Ag2 Ba5 Zn5 (space group C2/m, No. 12) / r2SCAN meta-GGA / V_zz at the Ag nucleus 9.15 ×10²¹ V/m² / quadrupole asymmetry parameter for silver 0.48
Cu4GeP8 (space group I41/a) / r2SCAN meta-GGA / average volume of copper atoms by Bader partitioning 13.5 Å^3 / average volume of germanium atoms by Bader partitioning 15.1 Å^3 / average volume of phosphorus atoms by Bader partitioning 18.2 Å^3
Au2 Ba1 Zn2 (space group I4/mmm, No. 139) / r2SCAN meta-GGA (remark: metallic, and in good metals electrons carry most of the heat) / B/G 4.28 / v_l 2.92 km s⁻¹ / shear wave velocity 1.23 km s⁻¹ / average speed of sound 1.40 km s⁻¹ / Debye temperature (Θ_D) 146 K / amorphous limit of the lattice thermal conductivity 0.37 W/mK
C1 Ga1 Nb1 Ta1 (space group P-6m2, No. 187) / r2SCAN meta-GGA / V_zz at the Ta nucleus 8.69 ×10²¹ V/m² / quadrupole asymmetry parameter for tantalum 0.00 / magnitude of the Ta quadrupole coupling constant 666 MHz / highest zero-field quadrupole resonance frequency of the Ta nuclei 143 MHz / V_zz at the Nb nucleus 3.46 ×10²¹ V/m² / quadrupole asymmetry parameter for niobium 0.00
F5 Na1 Ti1 (space group C2/c, No. 15) / r2SCAN shifted to the HSE06 gap / n_c(589 nm) 1.43 / refractive index at 589 nm for light polarized along b 1.53 / refractive index at 589 nm normal to the bc plane 1.55
SrAgGe (space group P-6m2) / r2SCAN meta-GGA / average volume of strontium atoms by Bader partitioning 19.2 Å^3 / average volume of silver atoms by Bader partitioning 26.4 Å^3 / average volume of germanium atoms by Bader partitioning 29.0 Å^3
C8H13I2NO (space group P21, No. 4) / r2SCAN+rVV10 / m_e*[100] 3.1 m_0 / electron effective mass along the b axis 4.5 m_0
Ga6 Ti1 (space group P63/mmc, No. 194) / r2SCAN meta-GGA / real part of the dielectric constant at a wavelength of 633 nm 2.4 / imaginary part of the relative permittivity at 633 nm 35